CuFeI₄ (C2, #5), Cd-on-Fe substitution, 1-in-6 replacement by r2SCAN+rVV10 => total spin magnetic moment of the cell 4.063 μ_B, largest atomic spin magnetic moment 3.714 μ_B
ZnO (R3m), neutral Zn vacancy (site 3 of 3), 24-atom cell by BEEF-vdW => total spin magnetic moment of the cell 1.912 μ_B, largest atomic spin magnetic moment 0.319 μ_B
InAl5PAs5 (P3m1), Sn substituting for In, 1 in 4 by PBEsol (remark: doubtful: the moment doesn't fit the electron count, so bands are partly filled on this k-mesh) => total spin magnetic moment of the cell 0.765 μ_B, largest atomic spin magnetic moment 0.071 μ_B
Mg₂PN₃ (Cmc2₁, #36), Co-on-Mg substitution, 1-in-12 replacement by r²SCAN => total spin magnetic moment of the cell 3 μ_B, largest atomic spin magnetic moment 2.452 μ_B
ZrSn₂Se₆ (P3̄m1, #164), Sb-on-Se substitution (site 3 of 3), 1-in-24 replacement by LDA (remark: doubtful) => total spin magnetic moment of the cell 0.000 μ_B, largest atomic spin magnetic moment 0.000 μ_B
MoCo₅ (P6̄2m, #189), Pt-on-Co substitution (next to 9 Co and 3 Mo), 1-in-30 replacement by PBEsol (remark: doubtful: two programs disagree under PBEsol) => total spin magnetic moment of the cell 22.63 μ_B
1T-VTe₂, Ta-on-vanadium substitution, 1-in-9 replacement by BEEF-vdW (remark: doubtful) => total spin magnetic moment of the cell 10.31 μ_B
Rb₂N₃I (P4/mbm, #127), Ge-on-N substitution (5-fold site), 1-in-12 replacement by r²SCAN => total spin magnetic moment of the cell 1 μ_B, largest atomic spin magnetic moment 0.139 μ_B
MgCd₂Cl₆, neutral Cl vacancy (next to 1 Cd and 2 Mg) in a sheet, 27-atom supercell by MS1 => total spin magnetic moment of the cell 1 μ_B, largest atomic spin magnetic moment 0.290 μ_B
Mg3VO4 (Pm-3m), Mo substituting for V, 1 in 4 by r2SCAN-L => total spin magnetic moment of the cell 0.958 μ_B, largest atomic spin magnetic moment 2.521 μ_B
monoclinic Ba₂TiO₄, Rb-on-Ba substitution (6-fold site), 1-in-8 replacement by MS-B86bl => total spin magnetic moment of the cell 1 μ_B, largest atomic spin magnetic moment 0.406 μ_B
AgAlO2 (P63/mmc), Li substituting for Al, 1 in 8 by PBEsol (remark: doubtful: the moment doesn't fit the electron count, so bands are partly filled on this k-mesh) => total spin magnetic moment of the cell 1.77 μ_B, largest atomic spin magnetic moment 0.123 μ_B
Cd7Se3Te4 (R3m), As substituting for Te (site 1 of 4), 1 in 12 by LDA (remark: doubtful) => total spin magnetic moment of the cell 0.000 μ_B, largest atomic spin magnetic moment 0.000 μ_B
Sr₂MnS₂F₂ (P4̄m2, #115), neutral Sr-on-Mn antisite, 28-atom supercell by PBEsol => total spin magnetic moment of the cell 5 μ_B, largest atomic spin magnetic moment 3.885 μ_B
Mg2GaHg5Te8 (I-42m), far pair by MS-PBEl (remark: doubtful) => total spin magnetic moment of the cell 0.499 μ_B, largest atomic spin magnetic moment 0.104 μ_B
MgZnO2 (C222), neutral Mg vacancy (site 2 of 2), 24-atom cell by LAK => total spin magnetic moment of the cell 2 μ_B, largest atomic spin magnetic moment 0.419 μ_B
SrMg₂CrN₄ (Pmn2₁, #31), S-on-N substitution (site 1 of 3), 1-in-16 replacement by PBEsol => total spin magnetic moment of the cell 1 μ_B, largest atomic spin magnetic moment 0.602 μ_B
In₃Ga₄AlN₈ (P3m1, #156), neutral In vacancy (site 1 of 3), 48-atom supercell by r²SCAN => total spin magnetic moment of the cell 2.984 μ_B, largest atomic spin magnetic moment 0.627 μ_B
Cu₂ZrSSeTe (P1̄, #2), neutral Se-on-Cu antisite (next to 1 Cu, 2 S, 2 Se and 2 Zr), 24-atom supercell by HSE06 (remark: doubtful) => total spin magnetic moment of the cell 0.500 μ_B, largest atomic spin magnetic moment 0.223 μ_B
La₂OS₂ (Ibam, #72), neutral O vacancy, 30-atom supercell by SCAN+rVV10 (remark: doubtful: the moment doesn't fit the electron count, so bands are partly filled on this k-mesh) => total spin magnetic moment of the cell 0.898 μ_B, largest atomic spin magnetic moment 0.080 μ_B
LaOH (R3̄m, #166), neutral La vacancy, 24-atom supercell by r2SCAN+D3(BJ) => total spin magnetic moment of the cell 1 μ_B, largest atomic spin magnetic moment 0.062 μ_B
elpasolite Cs₂KCuF₆, O-on-F substitution, 1-in-24 replacement by N12 => total spin magnetic moment of the cell 9 μ_B, largest atomic spin magnetic moment 1.038 μ_B
Ba₂ZrTiO₆ (Fm3̄m, #225), neutral Zr-on-Ba antisite, 30-atom supercell by PBEsol (remark: doubtful: the moment doesn't fit the electron count, so bands are partly filled on this k-mesh) => total spin magnetic moment of the cell 1.859 μ_B, largest atomic spin magnetic moment 0.358 μ_B
Pb₆CdTe₇ (I4/mmm, #139), neutral Pb vacancy (site 3 of 3), 28-atom supercell by AM05 (remark: doubtful: the moment doesn't fit the electron count, so bands are partly filled on this k-mesh) => total spin magnetic moment of the cell 0.862 μ_B, largest atomic spin magnetic moment 0.166 μ_B
γ-CuMoO₄ (P1̄, #2), N-on-O substitution (site 6 of 12), 1-in-24 replacement by PBEsol => total spin magnetic moment of the cell 3 μ_B, largest atomic spin magnetic moment 0.556 μ_B
CdIn₂O₄ (I4₁/amd, #141), Li-on-In substitution, 1-in-8 replacement by r²SCAN => total spin magnetic moment of the cell 2 μ_B, largest atomic spin magnetic moment 0.260 μ_B
Ba₂CaMnO₆ (Fm3̄m, #225), Ru-on-Mn substitution, 1-in-4 replacement by HSEsol => total spin magnetic moment of the cell 6.483 μ_B, largest atomic spin magnetic moment 2.253 μ_B
KCl₃ (P1̄, #2), S-on-Cl substitution (4-fold site), 1-in-24 replacement by r²SCAN => total spin magnetic moment of the cell 1 μ_B, largest atomic spin magnetic moment 0.447 μ_B
Cd₂Hg₃S₃Se₂ (Imm2, #44), Sb-on-Se substitution (site 2 of 2), 1-in-6 replacement by r²SCAN => total spin magnetic moment of the cell 0.995 μ_B, largest atomic spin magnetic moment 0.238 μ_B
CdCN₂ (R3̄m, #166), Pt-on-Cd substitution, 1-in-16 replacement by PBEsol => total spin magnetic moment of the cell 2 μ_B, largest atomic spin magnetic moment 0.989 μ_B
K2NiF4-type Ba₂SnO₄, C-on-O substitution (next to 1 Sn), with 5% carbon by r²SCAN => total spin magnetic moment of the cell 2 μ_B, largest atomic spin magnetic moment 1.216 μ_B
K₂MnI₅ (I4mm, #107), neutral Mn vacancy, 32-atom supercell by r²SCAN => total spin magnetic moment of the cell 13 μ_B, largest atomic spin magnetic moment 4.422 μ_B